According to r2SCAN, monoclinic Cl₅NSc₄ (C2/m) has a wavelength of the dip in R(λ) of 650 nm and a minimum reflectance of the dip of 32 %.
According to r2SCAN, VMnFe6 (Pm-3) has a wavelength of the dip in R(λ) of 400 nm and a minimum reflectance of the dip of 53 %.
At the r2SCAN level, tetragonal Ni₇P₂Ta (I4/mmm) shows a wavelength of the dip in R(λ) of 510 nm and a minimum reflectance of the dip of 50 %.
According to r2SCAN, CaCu2Ga2 (P4/nmm) has a wavelength of the dip in R(λ) of 700 nm and a minimum reflectance of the dip of 72 %.